formula & symmetry & case & lab value & theory & surface energy [J/m2] \\
\hline
Zr2Ni3Si4 & Cmce & (111) surface, no spin & - & DFT-r2SCAN & 1.98 \\
SnIBr (301) & Pnma, orthorhombic & - & - & r2SCAN+rVV10 & 0.18 \\
MgNi$_2$P (001) & Pnma, orthorhombic & ISPIN = 1 & - & DFT-r2SCAN & 1.40 \\
Hf$_2$TiNbO (001) & P4/mmm, tetragonal & - & - & DFT-r2SCAN & 1.76 \\
hexagonal Laves phase YOs$_2$ (0001) & - & - & - & r2SCAN+rVV10 & 2.54 \\
CrTa$_{11}$N$_{12}$ (11$\bar{2}$0) & R32, rhombohedral & - & - & DFT-PBEsol & 2.64 \\
Ta$_2$Cu (101) & I4/mcm, tetragonal & - & - & DFT-r2SCAN & 2.81 \\
Li$_3$TaO$_4$ (110) & P2/c, monoclinic & - & - & DFT-r2SCAN & 0.97 \\
Sc$_3$IrC$_4$ (111) & C2/m, monoclinic & - & - & DFT-r2SCAN & 2.11 \\
CuIn$_2$PSe$_2$ (001) & I$\bar{4}$m2, tetragonal & - & - & r2SCAN+rVV10 & 0.38 \\
Ag$_8$In$_7$TcTe$_8$Se$_8$ (24$\bar{1}$) & C2, monoclinic & - & - & r2SCAN+rVV10 & 0.46 \\
YZr$_2$Ga (110) & P4/mmm, tetragonal & - & - & r2SCAN+rVV10 & 1.61 \\
C49 ZrSi$_2$ (061) & - & - & - & DFT-r2SCAN & 1.51 \\
MnAl$_5$ (11$\bar{2}$0) & P$\bar{6}$2m, hexagonal & - & - & DFT-r2SCAN & 1.08 \\
hcp Ni (20$\bar{2}$1) & - & - & Ni (Fm-3m): mean surface energy 1.94 J/m² (at melting point, in vacuum, zero creep) & DFT-r2SCAN & 2.24 \\
wurtzite InSb (10$\bar{1}$0) & P6$_3$mc, hexagonal & - & - & r2SCAN+rVV10 & 0.48 \\
Ti$_4$BeN$_2$ (131) & Cmcm, orthorhombic & - & - & DFT-PBEsol & 2.51 \\
LiTi$_2$Ir$_3$ (11$\bar{2}$1) & P$\bar{3}$m1, trigonal & - & - & DFT-r2SCAN & 2.74 \\
Hf$_4$ZrN$_4$ (310) & I4/m, tetragonal & - & - & DFT-r2SCAN & 1.69 \\
KGe$_3$As$_3$ (001) & Pnma, orthorhombic & - & - & r2SCAN+rVV10 & 0.36 \\
Mg$_3$Ga$_3$N$_5$ (01$\bar{1}$) & P$\bar{1}$, triclinic & - & - & DFT-r2SCAN & 1.00 \\
Ni16GeP5 & P-1 & (-111) surface, no spin & - & DFT-r2SCAN & 1.79 \\
VCr & Pm-3m & (210) surface & - & DFT-r2SCAN & 2.66 \\
Hf$_2$TaMn$_3$ (10$\bar{1}$1) & P6$_3$/mmc, hexagonal & - & - & r2SCAN+rVV10 & 2.60 \\